{"formula": "indium hafnium sulfide (InHfS₂)", "sg": "#156", "xc": "r2SCAN+rVV10", "nearest-neighbour Hf–S distance [Å]": 2.53, "nearest-neighbour In–S distance [Å]": 2.86}
{"formula": "La2Co4GeSi3", "sg": "P4mm", "xc": "r²SCAN", "nearest-neighbour Co–Si distance [Å]": 2.28, "nearest-neighbour Co–Ge distance [Å]": 2.35, "nearest-neighbour La–Ge distance [Å]": 3.18, "nearest-neighbour La–Si distance [Å]": 3.19}
{"formula": "barium strontium indium oxide (BaSr₂In₂O₆)", "sg": "#107", "xc": "r²SCAN", "nearest-neighbour In–O distance [Å]": 2.06, "nearest-neighbour Sr–O distance [Å]": 2.45, "nearest-neighbour Ba–O distance [Å]": 2.47}
{"formula": "C₃H₅N₃S", "sg": "#14", "xc": "r2SCAN+rVV10", "nearest-neighbour H–N distance [Å]": 1.03, "nearest-neighbour C–H distance [Å]": 1.09, "nearest-neighbour C–N distance [Å]": 1.29, "nearest-neighbour C–S distance [Å]": 1.75}
{"formula": "Zr₃NbRu₄ intermetallic", "sg": "#47", "xc": "r²SCAN", "nearest-neighbour Nb–Ru distance [Å]": 2.75, "nearest-neighbour Zr–Ru distance [Å]": 2.77}
{"formula": "ordered Zr₂.₅Ti₀.₅Pd₂", "sg": "#123", "xc": "r²SCAN", "nearest-neighbour Zr–Pd distance [Å]": 2.83, "nearest-neighbour Zr–Ti distance [Å]": 2.98}
{"formula": "calcium copper arsenide (CaCu₆As₄)", "sg": "#139", "xc": "r²SCAN", "nearest-neighbour Cu–As distance [Å]": 2.43, "nearest-neighbour Ca–As distance [Å]": 3.15}
{"formula": "Fe₄CoGa₂ intermetallic", "sg": "#166", "xc": "r²SCAN", "smallest iron–iron separation d_min [Å]": 2.36, "nearest-neighbour Fe–Co distance [Å]": 2.40, "nearest-neighbour Fe–Ga distance [Å]": 2.51}
{"formula": "potassium neptunium plutonium selenide (K₂Np₂PuSe₆)", "sg": "#12", "xc": "r2SCAN+rVV10", "nearest-neighbour Pu–Se distance [Å]": 2.88, "nearest-neighbour Np–Se distance [Å]": 2.90, "nearest-neighbour K–Se distance [Å]": 3.31}
{"formula": "Li4U3TiS8", "sg": "R-3m", "xc": "r²SCAN", "nearest-neighbour Ti–S distance [Å]": 2.63, "nearest-neighbour Li–S distance [Å]": 2.68, "nearest-neighbour U–S distance [Å]": 2.75}
{"formula": "Sc₈Ti intermetallic", "sg": "#139", "xc": "r²SCAN", "smallest scandium–scandium separation d_min [Å]": 3.16, "nearest-neighbour Sc–Ti distance [Å]": 3.21}
{"formula": "MgRh₂Ir intermetallic", "sg": "#65", "xc": "r²SCAN", "nearest-neighbour Mg–Rh distance [Å]": 2.71, "nearest-neighbour Rh–Ir distance [Å]": 2.71}